Computed values

compound  space group  method  bulk modulus [GPa]
Ag4Zn4Al  No. 139  r²SCAN  106